Calculated properties

Crystal & Space group & Case & Functional & Least plasma energy over polarisations [eV] & Ratio of the second-greatest to the greatest of the three principal plasma energies & Width of the clear window above the lowest plasmon [eV] & Reflectance at 800 nm [%] & Plasmonic quality −ε1/ε2 at 800 nm & Lightness L* \\
\hline
Na₅Ba₂Te₂ & P4/nmm, #129 & wavelength: 800, thickness: 10 & r2SCAN & 0.35 & 1 & 0.49 & 89 & 6.79 & 55 \\